Computed values

1. beta-trigermanium tetranitride: CAM-B3LYP computed largest energy gap near the Fermi level 6.961 eV, computed E_LUMO − E_HOMO 6.961 eV
2. Al4NAs3 in C2, neutral point defect Al_i, supercell of 48 atoms: r2SCAN mean density of states in a window of roughly ±0.4 eV centred on E_F 0.072 states/eV per atom
3. Hf3P in Cmcm, (010) slab, 10.2 Å thick film: PET-MAD-S 1.6 (machine-learned potential) E_surf 2.07 J/m2
4. Fr2Na3Br5 in C2/m: PET-MAD-S 1.6 (machine-learned potential) lowest optical phonon frequency at Γ (imaginary shown as negative) 32.42 cm⁻¹
5. Li2CdSiS4 in I-4, (100) slab, 8.4 Å thick film: PBEsol E_surf 0.57 J/m2
6. Sn3Se4S2 in Cm: LDA (remark: doubtful: it includes the strain energy of another functional's geometry) ΔH_mix relative to SnS2 (R-3m) and SnSe2 (R-3m) 6.753 meV per atom
7. ZnInAsSe in R3m: PBEsol E_form -0.38 eV atom⁻¹
8. Mg3Cd3S2Se4 in Cm, neutral Mg vacancy (site 2 of 3), 36-atom cell: TASK total magnetization of the cell 1.998 μ_B, largest on-site spin moment 0.291 μ_B
9. Cd5ZnS6 in R3, neutral point defect v_S (site 1 of 4), supercell of 24 atoms: r2SCAN average outward displacement of the defect's nearest neighbors -0.440 Å, maximum change in position of a host atom 0.627 Å
10. Ag3Cd2BiO6 in C2/m, H substituting for O (site 2 of 2), 1 in 18: HSE06 (remark: doubtful: the average over energy may be far from the value at the Fermi level itself, and can even change the other way) mean density of states in a window of roughly ±0.4 eV centred on E_F 0.074 states/eV per atom
11. HfZrTiN3 in P-6m2: BEEF-vdW mean density of states in a window of roughly ±0.4 eV centred on E_F 0.307 states/eV per atom
12. Ba2MgSeO6 in Fm-3m: PBEsol bulk modulus B 128 GPa
13. Ni2BiS in Pmma, two-dimensional crystal, 2-layer stack: r2SCAN+rVV10 E_vac − E_F 4.25 eV
14. In6Al2N4AsP3 in Cm: PBEsol ΔH_mix relative to In3AlN2As2 (Pm) and In3AlN2P2 (Pm) -0.054 meV per atom
15. AgVF6 in R-3, Hg substituting for Ag, 1 in 4: LDA total magnetization of the cell 1 μ_B, largest on-site spin moment 0.303 μ_B
16. Zr5Cu2Al in I4/mmm: BEEF-vdW mean density of states in a window of roughly ±0.2 eV centred on E_F 0.805 states/eV per atom
17. Zr3Pd4Sb4 in I-42m: PBEsol computed largest energy gap near the Fermi level 0.687 eV, computed E_LUMO − E_HOMO 0.687 eV
18. LiNbIrAl in F-43m, (110) slab, 8.6 Å thick film: r2SCAN E_vac − E_F 3.62 eV
19. BaIrRhO6 in P312, neutral Li interstitial, 27-atom cell: LDA (remark: doubtful: the average over energy may be far from the value at the Fermi level itself, and can even change the other way) mean density of states in a window of roughly ±0.4 eV centred on E_F 0.724 states/eV per atom
20. Fr2Se3 in Cmc21, (110) slab, 6.5 Å thick film: r2SCAN ionisation energy 3.80 eV
21. Ni4Te3SO4 in I4mm: PBEsol+DMFT computed band gap E_g 0.00 eV
22. Y4AgAl3, thin (110)-oriented layer, thickness ≈ 10 Å, Cd substituted for the outermost Al: r2SCAN E_vac − E_F 3.49 eV
23. Tl3In2I5 in C2/m: PBEsol bulk modulus B 18 GPa
24. Ti2V3Al in Amm2: PET-MAD-S 1.6 (machine-learned potential) bulk modulus B 126 GPa